1. La2Zn17 [R-3m, no. 166], slab: large: RPBE energy of hydrogen adsorption with the revised Perdew–Burke–Ernzerhof (RPBE) functional -0.13 eV
2. GaAl2As3 [Cc, no. 9]: r²SCAN rigidity modulus 46 GPa, Young modulus 114 GPa